Calculated properties

| Formula | Case | Theory | Remark | Result |
|---|---|---|---|---|
| V_O–Se complex near the a-SiO$_2$/a-InGaZnO$_4$ interface | 1.3 Å into the amorphous InGaZnO4 from interface 1 | HISS | one site in one model; a metastable level in HSE06; includes a wider rearrangement of the stack; the same calculation in HSE06 missed its lab check | +3/+2 CTL referenced to the VBM of amorphous InGaZnO$_4$ 1.72 eV; +1/0 CTL referenced to the VBM of amorphous InGaZnO$_4$ 2.27 eV |
| C_O with added F near the a-HfO$_2$/a-InGaZnO$_4$ interface | 6.1 Å into the amorphous InGaZnO4 from interface 1 | HSE | one site in one model; a metastable level; includes a wider rearrangement of the stack; this method missed its lab check | +4/+3 CTL referenced to the VBM of amorphous InGaZnO$_4$ 0.79 eV |
| V_O–N complex near the a-Al$_2$O$_3$/a-InGaZnO$_4$ interface | 1.4 Å into the amorphous Al2O3 from interface 2 | HISS | one site in one model; one charge is only metastable; the passivant doesn't stay bonded at the defect; includes a wider rearrangement of the stack; an unsure charge correction; the same calculation in HSE06 missed its lab check | +4/+3 CTL referenced to the VBM of amorphous InGaZnO$_4$ 3.69 eV |